Within r²SCAN, MgTi2Pd8 (C2/m, no. 12) is found to have an interband ε2 (3 eV) of 20 and an interband ε2 (5 eV) of 6.1. Mn6AlP4 (P-6m2, no. 187) was studied in r²SCAN, where its formation energy equals -0.48 eV/atom. Within r²SCAN, SrP5 (P21/m, no. 11) is found to have a permittivity at 633 nm (ε1) of 8.9 and a permittivity at 633 nm (ε2) of 3.5. Ti2Ni3Si (P63/mmc) was studied in r²SCAN, where its resistivity times mean free path along worst axis equals 15.7 ×10⁻¹⁶ Ω m² and its spin polarisation of current equals -16 %. NaBiMoO4(SO4) (I-4, no. 82) was studied in r²SCAN, where its electrons per atom (filled shells, Bi 6s) equals 1.8, its band centre from the valence band top (filled shells, Bi 6s) equals -7.88 eV, its electrons per atom (filled shells, Bi 6p) equals 1.1, its band centre from the valence band top (filled shells, Bi 6p) equals -4.32 eV, its electrons per atom (filled shells, Mo 4d) equals 3.4 and its band centre from the valence band top (filled shells, Mo 4d) equals -3.85 eV. Within r²SCAN, Sc2Rh5Si3 (Cmc21, no. 36) is found to have a volume of 14.7 Å³/atom. Within r²SCAN, CsSc(CO3)2 (C2/c, no. 15) is found to have a field gradient Vzz (Cs) of 7.15 ×10²¹ V/m², a field gradient's asymmetry (Cs) of 0.49, a quadrupole coupling size (Cs) of 0.593 MHz, a highest NQR line (Cs) of 0.124 MHz, a field gradient Vzz (Sc) of -2.41 ×10²¹ V/m² and a field gradient's asymmetry (Sc) of 0.19. Within r²SCAN, Nb4Cu3 (P6/mmm, no. 191) is found to have a formation energy of 0.01 eV/atom. Within r²SCAN, CsPbPO4 (Pnma, no. 62) is found to have an electrons per atom (filled shells, P 3p) of 1.0, a band centre from the valence band top (filled shells, P 3p) of -4.61 eV, an electrons per atom (filled shells, O 2p) of 5.0 and a band centre from the valence band top (filled shells, O 2p) of -2.40 eV. Within r²SCAN, Ta2FeCoRh2Zn2 (P-4m2, no. 115) is found to have a unscreened plasma energy of free electrons of 3.46 eV, a lowest plasmon of 16.23 eV, a sunlight absorbed by an opaque piece of 48 %, a daylight through a 10 nm film of 19 %, a width of hyperbolic range of 0.00 eV and a mean interband ε2 from 800 to 2500 nm of 27. Within r²SCAN, BaIr6Al12 (R-3m, no. 166) is found to have a plasma frequency of 3.30 eV, a rms Fermi velocity of 4.99 ×10⁵ m/s, a resistivity times mean free path of 25.3 ×10⁻¹⁶ Ω m², a lowest plasma frequency of 2.96 eV, a highest plasma frequency of 3.46 eV and a resistivity times mean free path along best axis of 24.1 ×10⁻¹⁶ Ω m². Within r2SCAN+rVV10, HgP2 (P-3m1, no. 164) is found to have an electron mass (in the ab plane) of 0.092 m_e and an electron mass (along c) of 0.35 m_e. Bi2Se3 (C2/m) was studied in r2SCAN+rVV10 (remark: elastically unstable), where its elastic constant (C46) equals 12.9 GPa. Hf5C4O (C2/m, no. 12) was studied in r²SCAN, where its field gradient Vzz (O) equals 0.76 ×10²¹ V/m², its field gradient's asymmetry (O) equals 0.41, its quadrupole coupling size (O) equals 0.473 MHz and its highest NQR line (O) equals 0.138 MHz. Within r²SCAN, Pm3OSF5 (Pm, no. 6) (remark: 4f levels left out) is found to have an energy above hull of 0.0 meV/atom and a density of 6.29 g/cm³. Within r2SCAN+rVV10, (NH4)2OsBr6 (I4/mmm, no. 139) is found to have a nearest neighbours (N–H) of 1.03 Å and a nearest neighbours (Os–Br) of 2.46 Å.